DFT results

PBEsol run on Cu2CdGeSe4 (Pc, #7), Al on the Cd site (AlCd), 1 in 4 finished: substitution energy E_sub = -0.1 eV
PET-OMat-S (machine-learned potential) run on Ruddlesden-Popper Ba2ZrO4 (I4/mmm, #139), Sr on the Zr site (SrZr), 1 in 5 finished: substitution energy E_sub = 7.7 eV
PET-OMat-S (machine-learned potential) run on hexagonal MnCoGe (P6_3/mmc, #194), Al on the Ge site (AlGe), 1 in 12 finished: substitution energy E_sub = -0.2 eV
r2SCAN run on monazite-type LaCrO4, Cl on the O site (ClO) (site 1 of 4), 1 in 16 finished: substitution energy E_sub = 1.6 eV
PBEsol run on CsBi2Br7 (P-1), Pb substituting for Bi (site 2 of 2), 1 in 8 finished: substitution energy E_sub = 0.8 eV
MS-PBEl run on beta-Mg2SiO4, In on the Mg site (InMg) (site 1 of 3), 1 in 8 (remark: doubtful: it includes the strain energy of another functional's geometry) finished: substitution energy E_sub = 6.0 eV
HSE06 run on Hg7STe6 (I-4m2, #119), Sb on the Hg site (SbHg) (site 4 of 4), 1 in 14 (remark: doubtful) finished: substitution energy E_sub = 1.9 eV
PET-OMat-S (machine-learned potential) run on InGa5N5As (Cm, #8), Si on the Ga site (SiGa) (site 2 of 5), 1 in 15 finished: substitution energy E_sub = -0.3 eV
revTPSS run on Sc3CoGa3Ge2 (P31m), Cu substituting for Ge, 1 in 6 (remark: doubtful: it includes the strain energy of another functional's geometry) finished: substitution energy E_sub = 0.8 eV
HSE06 run on MgZr2As2 (P4/mbm), W substituting for Zr, 1 in 12 finished: substitution energy E_sub = 3.6 eV
PET-OMat-S+D3(BJ) (machine-learned potential) run on BaSr3Zr4O12 (Pm, #6), La on the Zr site (LaZr) (site 1 of 2), 1 in 8 finished: substitution energy E_sub = 3.1 eV
MACE-MPA-0 (machine-learned potential) run on MgIrPtZn (F-43m, #216), Pd on the Pt site (PdPt), 1 in 8 finished: substitution energy E_sub = 0.1 eV
PET-OMAD-S (machine-learned potential) run on MgPb4S2Se3 (Cm, #8), In on the Pb site (InPb) (site 4 of 4), 1 in 12 finished: substitution energy E_sub = 0.3 eV
HSE06 run on La2YScO6 (R3, #146), Ti on the La site (TiLa) (site 2 of 2), 1 in 6 (remark: doubtful: the cell isn't fully relaxed) finished: substitution energy E_sub = 1.0 eV
rVV10 run on PuBr3 (Cmcm, #63), Cd on the Pu site (CdPu), 1 in 6 finished: substitution energy E_sub = 4.2 eV
SevenNet-0 (machine-learned potential) run on Hf5Ge3 (P6_3/mcm, #193), Mg on the Hf site (MgHf) (15-fold site), 1 in 20 finished: substitution energy E_sub = 0.9 eV